r2SCAN gives NbRu$_{3}$O$_{8}$ (niobium ruthenium oxide) [C2/m, No. 12] (external pressure of 5 GPa) a longest distance from Nb to its first shell of neighbours of 1.987 Å and a change in volume of -1.803 %.
rev-vdW-DF2 predicts that the W-Ru-Ag compound W$_{2}$RuAg [Pmm2, No. 25] (external pressure of 4 GPa) has a density of states within about 0.2 eV of the Fermi level of 0.739 states/eV per atom and a mean Fermi velocity of 3.948 10⁵ m/s.